Calculated properties

[ωB97X-D3(BJ)] gas-phase reaction between NbI5 and CH3 yielding NbI4 and CH3I by abstraction: reaction entropy at 298 K and 1 bar = 18.1 J/(mol K), zero-point contribution to the reaction enthalpy = 17.2 kJ/mol
[ωB97X-D3(BJ)] gas-phase reaction Hf(CH3O)(MeCp)2(CH3) + SiH3NHSiH3 → Hf(N(SiH3)2)(CH3O)(MeCp)(CH3) + MeCpH, second reactant: a molecular model of an imide bridge; surface modeled: silicon nitride; MeCpH: 1-methylcyclopentadiene: reaction entropy at 298 K and 1 bar = 27.3 J/(mol K), zero-point contribution to the reaction enthalpy = -5.8 kJ/mol
[ωB97X-D3(BJ)] gas-phase reaction Hf(N(CH3)2)4 + Si(OH)(NH2)3 → Hf(OSi(NH2)3)(N(CH3)2)3 + HN(CH3)2, second reactant: a molecular model of a silanol on nitride; surface modeled: silicon nitride (remark: the new group bends back onto the metal, which a surface may not allow): reaction entropy at 298 K and 1 bar = -31.0 J/(mol K), zero-point contribution to the reaction enthalpy = 8.4 kJ/mol
[ωB97X-D3(BJ)] gas-phase reaction MoF6 + cyclo[NHSiH2NHSiH2] → Mo(cyclo[NSiH2NHSiH2])F5 + HF, second reactant: a molecular model of a silazane ring of two Si; surface modeled: silicon nitride (remark: a structure keeps a stray imaginary mode): reaction entropy at 298 K and 1 bar = -3.4 J/(mol K), zero-point contribution to the reaction enthalpy = -6.6 kJ/mol
[ωB97X-D3(BJ)] the gas-phase silylation SiH2Cl2 + SiH4 → SiH3SiHCl2 + H2: reaction entropy at 298 K and 1 bar = -8.5 J/(mol K), zero-point contribution to the reaction enthalpy = -11.7 kJ/mol
[ωB97X-D3(BJ)] gas-phase reaction Si(CH3)3(OCH3) + Si(NH2)(OSiH3)3 → Si(CH3)3(NHSi(OSiH3)3) + CH3OH, second reactant: a molecular model of an amino group on oxide; surface modeled: silicon oxynitride: reaction entropy at 298 K and 1 bar = -33.6 J/(mol K), zero-point contribution to the reaction enthalpy = 0.5 kJ/mol
[ωB97X-D3(BJ)] gas-phase reaction SiCl(CH3)3 + Si(OOH)(OSiH3)3 → Si(CH3)3(OOSi(OSiH3)3) + HCl, second reactant: a molecular model of a hydroperoxide; surface modeled: silica: reaction entropy at 298 K and 1 bar = -41.0 J/(mol K), zero-point contribution to the reaction enthalpy = -10.9 kJ/mol
[ωB97X-D3(BJ)] gas-phase reaction Hf(CH3O)(MeCp)2(CH3) + SiH3NHSiH3 → Hf(N(SiH3)2)(MeCp)2(CH3) + CH3OH, second reactant: a molecular model of an imide bridge; surface modeled: silicon nitride: reaction entropy at 298 K and 1 bar = -48.9 J/(mol K), zero-point contribution to the reaction enthalpy = 5.1 kJ/mol
[ωB97X-D3(BJ)] reaction of CoCl2 with SiH4 to form Co(SiH3)Cl and HCl in the gas phase: reaction entropy at 298 K and 1 bar = 18.7 J/(mol K), zero-point contribution to the reaction enthalpy = -4.4 kJ/mol
[ωB97X-D3(BJ)] gas-phase reaction MoOCl4 + SiF(OSiH3)3 → Mo(OSi(OSiH3)3)Cl4F, second reactant: a molecular model of a fluoride; surface modeled: silica: reaction entropy at 298 K and 1 bar = -183.4 J/(mol K), zero-point contribution to the reaction enthalpy = 4.0 kJ/mol
[ωB97X-D3(BJ)] ligand redistribution SiF4(g) + Al(C2H5)3(g) → SiF3CH2CH3(g) + Al(C2H5)2F(g): reaction entropy at 298 K and 1 bar = 27.5 J/(mol K), zero-point contribution to the reaction enthalpy = 3.3 kJ/mol
[ωB97X-D3(BJ)] reaction of ZrCl4 with SiH2Cl2 to form Zr(SiHCl2)Cl3 and HCl in the gas phase: reaction entropy at 298 K and 1 bar = 1.5 J/(mol K), zero-point contribution to the reaction enthalpy = -6.9 kJ/mol